Simulation summary

HSE06 hybrid DFT predicts that Zr(i) migration in monoclinic HfO2 (doubly positive) (remark: this method missed its lab check) has an activation energy for migration along [1 0 1] of 2.40 eV. HSE06 hybrid DFT gives interstitial vanadium diffusion in 3C-CSi (doubly positive, unpaired electrons: 3) (remark: If the spin changes on the way, to 1 unpaired electrons, the barrier in r2SCAN could be as low as 2.49 eV; If the spin changes on the way, to 1 unpaired electrons, the barrier in HSE06 could be as low as 2.58 eV; this method missed its lab check) a ΔEm for three-dimensional migration of 2.86 eV.